Computed values

rhombohedral Cu27 Pb2 Sb4 Sn24 (R-3m)
functional: DFT-r2SCAN
ρ_calc: 8.22 g cm⁻³
E_compound − E_competing phases: 25 meV atom⁻¹
cohesive energy per atom: 3.48 eV atom⁻¹
total DOS at the Fermi energy: 0.35 per eV per atom

tetragonal Mg2 N1 P2 Th1 Tl1 (P4/nmm)
functional: r2SCAN+rVV10
ρ_calc: 6.28 g cm⁻³
cohesive energy per atom: 4.47 eV atom⁻¹

orthorhombic Ac1 La1 N2 (Pmm2)
functional: r2SCAN+rVV10
ρ_calc: 8.20 g cm⁻³
E_compound − E_competing phases: 4 meV atom⁻¹
cohesive energy per atom: 5.88 eV atom⁻¹

monoclinic F12 Li1 Mg4 Rh1 (P21)
functional: DFT-r2SCAN
ρ_calc: 3.62 g cm⁻³
E_compound − E_competing phases: 48 meV atom⁻¹
cohesive energy per atom: 4.63 eV atom⁻¹